the reaction tmm* + O* → CH2C(CH)CH2* + OH* on Ru(10-11), tmm: trimethylenemethane by harmonic transition-state theory on optB88-vdW//rev-vdW-DF2 (remark: the same calculation in rev-vdW-DF2 missed its lab check on barriers) -> log10 of the forward rate constant in s⁻¹ (200 °C, per site at unit coverages) -1.7, log10 of the forward rate constant in s⁻¹ (300 °C, per site at unit coverages) 0.9, log10 of the forward rate constant in s⁻¹ (400 °C, per site at unit coverages) 2.7, log10 of the backward rate constant in s⁻¹ (300 °C, per site at unit coverages) 4.9
the reaction BHBr2* → BBr2* + H* on Mo(110) by harmonic transition-state theory on rev-vdW-DF2 (remark: this method missed its lab check on barriers; only an estimate, as no saddle converged; a reactant or product has no intact minimum; further bonds break past the saddle) -> log10 of the forward rate constant in s⁻¹ (200 °C) 8.8, log10 of the forward rate constant in s⁻¹ (300 °C) 9.6, log10 of the forward rate constant in s⁻¹ (400 °C) 10.3, log10 of the reaction probability per collision from the gas (300 °C) 0.0
the reaction CH3CHO* → CH3CO* + H* on Rh(111) by harmonic transition-state theory on RPBE//rev-vdW-DF2 (remark: the saddle is mainly another motion than the bond's breaking) -> log10 of the forward rate constant in s⁻¹ (200 °C) 12.5, log10 of the forward rate constant in s⁻¹ (300 °C) 12.7, log10 of the forward rate constant in s⁻¹ (400 °C) 12.9, log10 of the backward rate constant in s⁻¹ (300 °C, per site at unit coverages) 4.2, log10 of the reaction probability per collision from the gas (300 °C) -5.8